DFT results

DFT-HSE06 predicts that a TlPbBr₃(110) slab [#63] (slab thickness = 12.4 Å) has an electron affinity of 3.18 eV.
DFT-r2SCAN gives a TlCdInBr₆(112̄0) slab [#149] (slab thickness = 7.0 Å) an electron affinity of 4.12 eV.